With DFT-r2SCAN, we obtain for a Mg2Pd3Sn(10-10) slab (P-3m1) (15.6 Å slab) a surface formation energy of 1.2 J/m². Calculations on a La2Cu2Ga(101) slab (P4/mbm) (3.5 Å slab) with DFT-r2SCAN yield a surface formation energy of 1.0 J/m². With DFT-r2SCAN, we obtain for a SnS(110) slab (I4/m) (11.8 Å slab) a surface formation energy of 0.1 J/m². With DFT-r2SCAN, we obtain for an ordered GeSe0.5Te0.5(010) slab (Cm) (4.0 Å slab) a surface formation energy of 0.2 J/m². With SevenNet-0 (machine-learned potential), we obtain for a CoPt3(11-20) slab (R-3m) (8.2 Å slab) a surface formation energy of 1.8 J/m². With DFT-PBEsol, we obtain for the (0001) surface of Fe2O3 (R-3c) (6.6 Å film) (remark: doubtful) a surface formation energy of 1.4 J/m². When Fe2O3 (haematite, R-3c) is measured, the mean surface energy is 1.357 J/m² (surface free energy in vacuo). With PET-OMat-S (machine-learned potential), we obtain for a Ru2IrSi3(101) slab (P4/mmm) (11.2 Å slab) a surface formation energy of 1.6 J/m². With PET-OMat-S (machine-learned potential), we obtain for the (10-10) surface of FeCo3Pd2 (P-3m1) (4.5 Å film) a surface formation energy of 1.8 J/m². Calculations on a FeCo5Zn2(100) slab (I4/mmm) (9.8 Å slab) with DFT-PBEsol yield a surface formation energy of 2.3 J/m². With DFT-PBEsol, we obtain for a NbRu2Al(110) slab (P4/mmm) (6.5 Å slab) a surface formation energy of 2.6 J/m². Calculations on a LaScNi2Si2(11-20) slab (P-3m1) (8.2 Å slab) with r2SCAN+rVV10 yield a surface formation energy of 1.8 J/m². Calculations on the (010) surface of PdNi2Ge2 (Pm) (5.5 Å film) with BLYP (remark: doubtful: it includes the strain energy of another functional's geometry) yield a surface formation energy of 0.8 J/m². Calculations on an YNbN2(010) slab (Pnma) (6.5 Å slab) with DFT-HSE06 (remark: doubtful: it includes the strain energy of another functional's geometry) yield a surface formation energy of 2.0 J/m². Calculations on the (10-10) surface of GdCuCd (P-62m) (6.4 Å film) with DFT-r2SCAN yield a surface formation energy of 1.3 J/m². Calculations on a chalcopyrite CuBSe2(110) slab (9.3 Å slab) with WC (remark: doubtful: it includes the strain energy of another functional's geometry) yield a surface formation energy of 0.4 J/m². Calculations on a Mg2La3In4(110) slab (C2/m) (9.0 Å slab) with DFT-PBEsol yield a surface formation energy of 0.9 J/m².